DFT results

crystal; space group; system; method; remark; result
amorphous In-Ga-Zn oxide (In:Ga:Zn = 1:1:2); -; "O vacancy (charge +1; the missing O was bonded to 2 In and 2 Zn; nearest metals In at 2.0 Å, Zn at 2.0 Å, In at 2.5 Å, Zn at 2.6 Å and Zn at 3.5 Å)"; HSE06 on r2SCAN geometries; "not checked against measurements; a learned potential made the glass; this form is never the stable one in HSE06"; "standard deviation of the whole ESR pattern from In, Ga and H hyperfine splittings 501.3 mT; standard deviation of the whole ESR pattern from In, Ga and H hyperfine splittings (without the nucleus that adds most) 6.3 mT; participation ratio of the spin (as a share of a cell of about 160 atoms) 0.028"
reaction MgI₂(g) + e⁻ → MgI⁺(g) + I⁻(g) + e⁻; -; -; ωB97M-V//ωB97X-D3(BJ); not checked against measurements; thermochemical threshold energy at 0 K 7.80 eV
Ru(0001) (clean surface); -; "Cl atom (in Cl3OW; bonded to W, and to Ru of the surface) of reacted WOCl4 (split into Cl3OW (on Ru) and Cl (on Ru)), adsorbed at a surface density of 0.99 × 10¹⁴ per cm²"; r2SCAN ΔSCF on r2SCAN+rVV10 geometries; "its lab check passed, but had no case like this; other products may be lower"; core-level Cl 2p3/2 binding energy (from the Fermi level, calibrated to one measured line) 199.09 eV
a-InGaZnO₄ at a low density of 4.75 g/cm³; -; O atom (bonded to 3 In at 2.08 to 2.17 Å), no defects, quench #5; r2SCAN with semicore states; "such values missed their lab check; a learned potential made the glass"; quadrupole coupling C_Q of ¹⁷O 3.54 MHz
gas-phase reaction WCl5 + SiH3NHSiH3 → W(N(SiH3)2)Cl4 + HCl; -; "second reactant: a molecular model of an imide bridge; surface modeled: silicon nitride"; ωB97X-D3(BJ); -; "W-Cl distance (reacting bond in the first reactant) 2.30 Å; W-Cl Mayer bond order (reacting bond in the first reactant) 1.10; Hirshfeld charge on the W in the first reactant 0.51 e; H-N distance (reacting bond in the second reactant) 1.01 Å; H-N Mayer bond order (reacting bond in the second reactant) 0.91"
Al3Sc; Pm-3m; S trapped at a vacancy of Sc, S next to 4 Al and 1 Sc, including the vacancy's formation, S taken from S2 gas, removed Sc referred to the pure element; RPBE on rescaled r2SCAN geometries; not checked against measurements; "solution energy (without zero-point energy) 2.08 eV; solution energy (with zero-point energy from r2SCAN) 2.11 eV"
gas-phase ion-pair formation e⁻ + Ti(vinyl)Cl3 → Ti(vinyl)Cl2⁺ + Cl⁻ + e⁻; -; -; PBE0-D3(BJ)//ωB97X-D3(BJ); not checked against measurements; thermochemical threshold energy at 0 K 8.31 eV
(2×1)-reconstructed Si(100) carrying one H on every dimer atom; -; "etch step (*Si)SiCl3 + HCl(g) → *SiH + SiCl4(g) (HCl breaking the last Si-Si back bond; once the site has reacted with 2 HCl), cell area 1.18 nm²"; r2SCAN+rVV10; not checked against measurements; adsorption energy before reaction (negative if bound) -0.17 eV